Calculated properties

1. RbBeBr3 (space group Cmc21): DFT (r2SCAN) conduction-band effective mass 0.38 mₑ
2. orthorhombic ordered Y<sub>2</sub>Se<sub>1.5</sub>S<sub>1.5</sub> (space group Pmc2<sub>1</sub>): DFT (r2SCAN) conduction-band effective mass 0.40 mₑ
3. monoclinic ordered PbS<sub>0.5</sub>Se<sub>0.25</sub>Te<sub>0.25</sub> (space group Cm): DFT (r2SCAN) (remark: doubtful) conduction-band effective mass 0.16 mₑ
4. orthorhombic MgCdHgSe<sub>3</sub> (space group Imm2): DFT (PBEsol) conduction-band effective mass 0.06 mₑ
5. trigonal Sr<sub>2</sub>MgS<sub>3</sub> (space group P-3m1): rev-vdW-DF2 conduction-band effective mass 0.43 mₑ
6. monoclinic calcium pyroniobate (space group C2/m): SCAN+rVV10 conduction-band effective mass 2.59 mₑ
7. HfAs2O6F2 (space group P-3m1): rVV10 conduction-band effective mass 0.49 mₑ
8. LiFeI4 (space group I-4): DFT (PBEsol) (remark: not the ground state) conduction-band effective mass 2.31 mₑ
9. tetragonal KNa<sub>2</sub>SbO<sub>4</sub> (space group I-42m): DFT (r2SCAN) conduction-band effective mass 0.47 mₑ
10. In6Al2P5As3 (space group Cm): DFT (r2SCAN) conduction-band effective mass 0.09 mₑ
11. In2Ga2S3Te (space group P3m1): r2SCAN+D3(BJ) conduction-band effective mass 0.20 mₑ
12. triclinic ordered Zn<sub>0.5</sub>Cd<sub>0.5</sub>N<sub>6</sub> (space group P1): DFT (r2SCAN) (remark: doubtful) conduction-band effective mass 1.24 mₑ
13. monoclinic ordered BeZn<sub>0.5</sub>Cd<sub>0.5</sub>S<sub>2</sub> (space group Pc): DFT (r2SCAN) conduction-band effective mass 0.31 mₑ
14. rhombohedral NaRhSSe (space group R3m): DFT (PBEsol) conduction-band effective mass 0.29 mₑ
15. trigonal SrSnWO<sub>6</sub> (space group P312): DFT-LDA conduction-band effective mass 0.66 mₑ
16. monoclinic Mg<sub>3</sub>O<sub>2</sub>Se (space group Cc): DFT (r2SCAN) conduction-band effective mass 0.26 mₑ